Simulation summary

crystal & space group & system & measured & theory & remark & result \\
\hline
wurtzite GaN & P63mc & - & a = 3.189, c = 5.186 Å (wurtzite, single crystal, 5e+19 carriers per cm³, 298 K, high-pressure grown platelets) & GGA-PBEsol & - & unit-cell edge length a 3.183 Å; lattice parameter c 5.186 Å \\
CdTeMoO$_{6}$ & No. 113 & sheet, 1L & - & LDA & - & electron affinity 5.21 eV \\
PtCu4 & Immm & neutral Pt vacancy, 35-atom cell, Cu-rich & - & PET-MAD-S 1.6 (machine-learned potential) & - & E$_{form}$ 1.09 eV \\
GeBi2Sb2Te7 & P3m1 & neutral Sb vacancy (site 1 of 2), 36-atom cell, from the pure elements & - & PET-OMAD-S (machine-learned potential) & doubtful: it includes the strain energy of another functional's geometry & E$_{form}$ 1.88 eV \\
SnF2 & Fm-3m & (111) surface, 13.4 Å film & - & HSE06@PBE & - & ionization energy 6.28 eV \\
Ag$_{2}$As$_{2}$S$_{3}$Te$_{3}$ & No. 8 & - & - & GGA-PBE & - & atomic volume 30.7 Å^3/atom \\
fct CoPt (110) surface & - & film thickness 9.4 Å & - & MEAM (force field) & - & specific surface energy 2.38 J/m2 \\
GaAl$_{2}$Sb$_{3}$ & - & (11-20) film, ~9 Å slab cut parallel to {110} of the cubic parent structure, with Bi occupying the outermost Sb sites & - & GGA-PBEsol & - & average distance from each atom to its closest neighbor 2.670 Å; thickness between the outermost atoms 7.395 Å; nearest-neighbour distance from a substitution site to the rest of the slab 2.704 Å \\